First-principles data

With PET-MAD-S 1.6 (machine-learned potential), we obtain for Sn2GeS3 [P-3m1] an elastic stiffness coefficient c44 of 48.98 GPa, a Voigt-Reuss-Hill Poisson ratio ν_VRH of 0.261, an isotropic aggregate VP of 4.509 km s⁻¹, a polycrystalline transverse sound velocity of 2.563 km s⁻¹ and an elastic-constant Debye temperature TD of 298.0 K.
With MEAM (force field), we obtain for MnFeCo3Ni3 [R-3m] an elastic stiffness coefficient c44 of 76.53 GPa.
Calculations on ordered Mg0.25Cd0.75Se0.5Te0.5 [P3m1] with PET-OMat-S (machine-learned potential) yield an elastic stiffness coefficient c44 of 12.01 GPa.
With PET-OMat-S (machine-learned potential), we obtain for RuCoTiSi6 [I4mm] an elastic stiffness coefficient c44 of 108.6 GPa.
With PET-OMAD-S+D3(BJ) (machine-learned potential), we obtain for In2PI [R3m] an elastic stiffness coefficient c44 of 5.45 GPa and a Voigt-Reuss-Hill Poisson ratio ν_VRH of 0.305.
With MACE-MPA-0 (machine-learned potential), we obtain for WZ InAs (on the lattice of InP) an elastic stiffness coefficient c44 of 17.35 GPa, a Voigt-Reuss-Hill Poisson ratio ν_VRH of 0.390, an isotropic aggregate VP of 4.281 km s⁻¹, a polycrystalline transverse sound velocity of 1.821 km s⁻¹ and an elastic-constant Debye temperature TD of 205.1 K. Experimentally, unstrained InAs (F-43m) has a Poisson's ratio of 0.28 (polycrystal), a longitudinal speed of sound of 4.28 km/s and a transverse speed of sound of 2.35 km/s. Experimentally, unstrained InAs (sphalerite, F-43m) has a Debye temperature of 249 K (0 K).
Calculations on Nb2SnO6 [P-3m1] with SevenNet-0 (machine-learned potential) yield an elastic stiffness coefficient c44 of 65.29 GPa, a Voigt-Reuss-Hill Poisson ratio ν_VRH of 0.313, an isotropic aggregate VP of 6.033 km s⁻¹, a polycrystalline transverse sound velocity of 3.149 km s⁻¹ and an elastic-constant Debye temperature TD of 459.2 K.
Calculations on ordered CuBr1.5I0.5 [P-6m2] with SevenNet-0 (machine-learned potential) yield an elastic stiffness coefficient c44 of 10.34 GPa and a Voigt-Reuss-Hill Poisson ratio ν_VRH of 0.387.
With optB88-vdW, we obtain for ZrZn [Pm-3m] an elastic stiffness coefficient c44 of 62.75 GPa, a Voigt-Reuss-Hill Poisson ratio ν_VRH of 0.337, an isotropic aggregate VP of 4.779 km s⁻¹, a polycrystalline transverse sound velocity of 2.372 km s⁻¹ and an elastic-constant Debye temperature TD of 298.4 K.
With PET-MAD-S 1.6+D3(BJ) (machine-learned potential), we obtain for YSc2InN4 [R-3m] an elastic stiffness coefficient c44 of 111.5 GPa, a Voigt-Reuss-Hill Poisson ratio ν_VRH of 0.222, an isotropic aggregate VP of 7.697 km s⁻¹, a polycrystalline transverse sound velocity of 4.600 km s⁻¹ and an elastic-constant Debye temperature TD of 656.7 K.
Calculations on CrMoN2 [R-3m] with MACE-MPA-0 (machine-learned potential) (remark: not the ground state) yield an elastic stiffness coefficient c44 of 120.5 GPa, a Voigt-Reuss-Hill Poisson ratio ν_VRH of 0.324, an isotropic aggregate VP of 6.667 km s⁻¹, a polycrystalline transverse sound velocity of 3.404 km s⁻¹ and an elastic-constant Debye temperature TD of 533.8 K.
With EAM (force field), we obtain for TaWAl6 [P4/mmm] an elastic stiffness coefficient c44 of 48.46 GPa.
Calculations on Pb2MgSeTe2 [P-3m1] with PET-OMat-S (machine-learned potential) yield an elastic stiffness coefficient c44 of 29.11 GPa, a Voigt-Reuss-Hill Poisson ratio ν_VRH of 0.285, an isotropic aggregate VP of 3.183 km s⁻¹, a polycrystalline transverse sound velocity of 1.745 km s⁻¹ and an elastic-constant Debye temperature TD of 185.2 K.
Calculations on PdCo2Si6 [P-3m1] with MACE-MPA-0 (machine-learned potential) yield an elastic stiffness coefficient c44 of 55.41 GPa.
With MACE-MPA-0 (machine-learned potential), we obtain for GdBiV2O8 [I-4m2] an elastic stiffness coefficient c44 of 33.57 GPa, a Voigt-Reuss-Hill Poisson ratio ν_VRH of 0.356, an isotropic aggregate VP of 5.253 km s⁻¹, a polycrystalline transverse sound velocity of 2.486 km s⁻¹ and an elastic-constant Debye temperature TD of 340.8 K.
With PET-OMat-S (machine-learned potential), we obtain for CuAu-ordered GaP0.5As0.5 [P-4m2] an elastic stiffness coefficient c44 of 53.88 GPa, a Voigt-Reuss-Hill Poisson ratio ν_VRH of 0.234, an empirically estimated Vickers hardness of 6.407 GPa, an isotropic aggregate VP of 5.169 km s⁻¹, a polycrystalline transverse sound velocity of 3.047 km s⁻¹ and an elastic-constant Debye temperature TD of 357.2 K.